DFT results

SrMgCu2Si2 [P-3m1]
functional: r2SCAN
ρ(300 K): 18.1 uOhm cm

W2B3 [Imm2]
functional: PBEsol
ρ(300 K): 13.2 uOhm cm

Ni2SnSb [P-6m2], +2.4% biaxial (0001) strain at constant perpendicular cell length
functional: PBEsol
ρ(300 K): 8.4 uOhm cm

SrZn2GaGe [I4mm]
functional: PBEsol
ρ(300 K): 17.3 uOhm cm